Calculated properties

Within PBEsol + dilute-defect thermodynamics, Al6Re (space group Cmcm, orthorhombic) (0.2 at.% excess Al) (remark: the same calculation in r2SCAN missed its lab check on diffusion in compounds; a lower path may exist; may not be converged with the cell's size) is found to have an effective activation energy at 300 °C of diffusion by the Re vacancy, formation plus migration (along a) of 4.18 eV.